First-principles data

Formula & System & Theory & Remark & Result \\
\hline
reaction Cu(hfac)(cod)* → Cu(cod)* + hfac* on Al-terminated θ-CuAl2(001) precovered with 15.9 Al per nm² & 1.83 nm² cell, cod: 1,5-cyclooctadiene, hfac: hexafluoroacetylacetonate & RPBE//rev-vdW-DF2 & the saddle has no imaginary mode on a rigid slab & TS energy vs. gas-phase reactant -0.72 eV \\
a-In-Ga-O (cation ratio In:Ga = 1:5) & O atom (bonded to 1 In and 2 Ga at 1.83 to 2.15 Å), undefected host, quenched structure no. 6 & r2SCAN & such values missed their lab check; a learned potential made the glass & C_Q(¹⁷O) 5.25 MHz; quadrupolar asymmetry 0.50 \\
Si-C bond-breaking step in the aqueous etch of Si(OSiH3)(OH)2-CH3 (low-k organosilicate glass cluster model) by two HF & associative route in 1 M pre-associated etchant with 3 extra explicit solvent waters & LC-ωPBE-D3(BJ)/SMD//B3LYP-D4 & this method missed its lab check & Δ‡G at 25 °C (greatest increase from the reactants or any preceding local minimum) 172.9 kJ/mol; decadic logarithm of the Eyring–Polanyi rate per bond in s⁻¹ at 25 °C with the pre-formed etchant complex at 1 mol dm⁻³ -17.5 \\
reaction Ru(C2H5)Cp(CO)2* → Ru(C2H5)Cp(CO)* + CO* on Ru(10-15) precovered with 8.9 O per nm² & in-plane cell area 1.69 nm² & optB88-vdW//rev-vdW-DF2 & the same calculation in rev-vdW-DF2 missed its lab check on clean surfaces' barriers; the layer has a lower arrangement that the search missed; the barrier may be too high, as the path starts above the reactants' lowest state; the layer rearranges into a higher form than its reference, and a lower one may exist; the search may have missed a lower arrangement of the layer & TS energy vs. gas-phase reactant -1.43 eV \\
Zn2SnO4 (P4122) with Ce on 3.12% of the Zn sites (7.7×10²⁰ cm⁻³) & periodic array of neutral dopants, site beside 4 O, at the undoped r2SCAN lattice, no spin-orbit coupling & r2SCAN & not checked against measurements; the relaxation didn't fully converge & total magnetic moment per dopant 0.95 μ_B; spin magnetic moment at the Ce site 0.85 μ_B; magnetic moment on the atoms neighboring Ce -0.03 μ_B \\
anatase TiO2/SnO2 (001) superlattice & 5+1 cation planes per period, relaxed, I-4m2, ideal anatase axes a ≤ b, single-domain at 0 K, no strain relaxation under field & r2SCAN+rVV10 with PBEsol's Born charges and ε∞ & this method missed its lab check & mean static relative permittivity 45.6; static k value (out of plane) 20.5; a-axis static dielectric constant 58.1; b-axis static k value 58.1; c-axis static dielectric constant 20.5 \\
a-Ga-Zn-O (cation ratio Ga:Zn = 1:2) & Zn atom (with a share of the trapped electrons; neighbours O at 1.99, 2.02 and 2.03 Å; nearest metal Zn at 2.61 Å; 1.51 Å from the defect) at an O vacancy (charge 0; the missing O was bonded to 4 Zn; nearest metals Zn at 1.5 Å, Zn at 1.6 Å, Zn at 1.9 Å, Zn at 2.2 Å and Zn at 3.1 Å) & HSE06 on r2SCAN geometries & such values missed their lab check; a learned potential made the glass & ⁶⁷Zn NMR quadrupolar coupling parameter C_Q 16.9 MHz; quadrupolar asymmetry 0.72 \\
rock-salt BaO with 4 Ca for Ba in 16 formula units & one quasi-random cell, stress-free, space group P1, pseudocubic axes a ≤ b ≤ c & LDA & the same calculation in r2SCAN+rVV10 missed its lab check; the cell is polar, so this may be a frozen ferroelectric's response & polar soft-mode frequency ωSM along a 48 cm-1; soft phonon frequency for polarization along b 129 cm-1; soft-mode frequency ωs in the c direction 148 cm-1; a-axis soft-mode contribution normalized to the a-axis ionic dielectric constant 0.23; soft-mode fraction of the ionic dielectric tensor component ε_ion,bb 0.35; relative contribution of the soft mode to the lattice dielectric constant along c 0.13 \\